Calculated properties

Task: estimate the vdW-DF result for a (010) slab of SrMgZn2F8 (Cmmm, #65) (t_film = 3.5 Å).
Answer: IP 6.67 eV

Task: estimate the HSEsol result for the (100) surface of Pd2Ni (I4/mmm) (6.8 Å film).
Answer: workfunction 4.32 eV

Task: estimate the BEEF-vdW result for Ni substituting for Co (12-fold site) in Ti4Co7Ge3Si3 (R3m) (1 in 14).
Answer: near-Fermi-level density of states (DOS, window half-width ≈ 0.4 eV) 0.773 states/eV per atom

Task: estimate the HISS result for a (11-20) slab of MgCdZn2Te4 (P3m1, #156) (t_film = 4.4 Å).
Answer: calculated minimum vertical band gap 3.702 eV

Task: estimate the GGA-PBEsol result for Si_In in InGa3N2As2 (Cmm2, #35) (site fraction 1/4).
Answer: near-Fermi-level density of states (DOS, window half-width ≈ 0.4 eV) 0.113 states/eV per atom

Task: estimate the BEEF-vdW result for Ba2Rh (P-3m1, #164) (remark: doubtful).
Answer: near-Fermi-level density of states (DOS, window half-width ≈ 0.2 eV) 0.649 states/eV per atom

Q: What does r²SCAN give for a neutral Al vacancy (10-fold site) in Ba3Al5 (P63/mmc) (32-atom cell)?
A: The near-Fermi-level density of states (DOS, window half-width ≈ 0.4 eV) is 0.455 states/eV per atom.

Q: What does r²SCAN give for a (100) slab of TiNb2As (I-4, #82) (t_film = 10.2 Å)?
A: The near-Fermi-level density of states (DOS, window half-width ≈ 0.2 eV) is 0.809 states/eV per atom.

Task: estimate the r²SCAN result for MoPt2Si3 (Pmc2_1, #26).
Answer: formation enthalpy -0.65 eV atom⁻¹

Task: estimate the MACE-MPA-0 (machine-learned potential) result for La4AsN3 (Pm-3m, #221).
Answer: formation enthalpy -1.12 eV atom⁻¹

Q: What does rVV10 give for a 2D sheet of HgTeSe2 (C2/m, #12) (3 layers thick)?
A: The cleavage energy is 0.60 J/m2.

Q: What does HSE give for Pb_Li (next to 1 As, 3 Li and 2 Sb) in Cs2Li4AsSb (Pmm2, #25) (site fraction 1/16) (remark: doubtful)?
A: The total spin moment per cell is 0.250 Bohr magnetons and the maximum local spin moment is 0.038 Bohr magnetons.

Q: What does rVV10 give for Ca_Nb in 2H-NbSe2 (site fraction 1/8) (remark: doubtful: the cells may differ in a second way, such as a distortion that only some of them made, so their differences needn't come from the stated change)?
A: The near-Fermi-level density of states (DOS, window half-width ≈ 0.4 eV) is 0.682 states/eV per atom.

Q: What does GGA-PBEsol give for H_i^{0} in In5Sn2 (C2/m, #12) (28-atom supercell, In-rich conditions)?
A: The formation energy is 0.75 eV.

Task: estimate the HSE result for V_Pd^{0} (4-fold site) in Pd2P (P31m, #157) (27-atom supercell, P-rich conditions) (remark: doubtful: it includes the strain energy of another functional's geometry).
Answer: formation energy 0.25 eV

Task: estimate the r²SCAN result for a neutral Ta vacancy (site 1 of 3) in Ta6NbWC8 (Immm) (32-atom cell).
Answer: near-Fermi-level density of states (DOS, window half-width ≈ 0.4 eV) 0.290 states/eV per atom

Q: What does GGA-PBEsol give for CaMg2Tl4Al2 (C2/m, #12) (remark: doubtful: the cell and its end members may not have kept one structure)?
A: The mixing enthalpy with respect to C2/m Ca3Tl4Al2 and C2/m Mg3Tl4Al2 is 4.981 meV atom⁻¹.

Task: estimate the HSE result for GaAlS3 (R32).
Answer: calculated widest gap in the density of states around E_F 2.330 eV and calculated energy gap between occupied and unoccupied states 2.330 eV

Task: estimate the LDA result for Hf_Ca in CaPd4Bi2 (P4_2/mnm, #136) (site fraction 1/4) (remark: doubtful: it includes the strain energy of another functional's geometry).
Answer: substitutional energy 1.02 eV

Q: What does MS-B86bl give for Sr2SnSb2 (P4/mbm, #127) (remark: doubtful)?
A: The near-Fermi-level density of states (DOS, window half-width ≈ 0.2 eV) is 0.541 states/eV per atom.

Task: estimate the MS-PBEl result for a (100) slab of Cu2SiSSe2 (Cmc2_1, #36) (t_film = 17.0 Å).
Answer: CBM depth below vacuum 3.41 eV

Task: estimate the r²SCAN result for a (11-20) slab of HfTaB4 (P6/mmm, #191) (t_film = 7.8 Å).
Answer: average nearest-neighbor distance ⟨d_NN⟩ 2.002 Å, slab thickness between the outermost nuclei 6.377 Å and shortest interatomic distance 1.771 Å

Q: What does HSE give for a (11-20) slab of PdCu2Sn2 (P-6m2, #187) (t_film = 8.8 Å)?
A: The workfunction is 4.60 eV.

Q: What does r²SCAN give for Nb2TiVO8 (Cmmm, #65)?
A: The near-Fermi-level density of states (DOS, window half-width ≈ 0.4 eV) is 0.348 states/eV per atom, the DOS spin polarization near E_F is 63.60 % and the maximum local spin moment is 1.834 Bohr magnetons.